Simulation summary

crystal	space group	system	functional	remark	ionization potential (IP) [eV]
PbCdSSe(11-20) surface	R3m, #160	8.3 Å thick film	HSE06	-	5.70
SnGeSSe3	-	Al_Ge center in a sheet, 25% Al-doped	HSE06	doubtful	6.33
SnSiO4(010) surface	Cmmm, #65	12.9 Å thick film	PBE	-	7.22
K2PtH4(100) surface	I4/mmm, #139	14.2 Å thick film	RPBE	-	4.81
HfZrS4	C2/m, #12	sheet, 2L	rev-vdW-DF2	-	6.64
SnSSe	C2/m	sheet, 3 layers	RPBE+D3	-	6.07
Sn2SSe(100) surface	Pmn21, #31	6.2 Å thick film	HSE06@PBE	-	5.20
Rb2SnF6	P-3m1	(10-10) surface, 10.7 Å film	RPBE	-	7.28